Simulation summary

## cubic dimagnesium germanide, Cr<sub>Mg</sub>, 1 in 32
HLE16 results
net spin moment of the cell: 3.999 μB
largest spin moment on one atom: 4.311 μB

## SrV2O6 (C2/c), (001) surface, 5.6 Å film
DFT-HSE06 results
electron affinity: 4.91 eV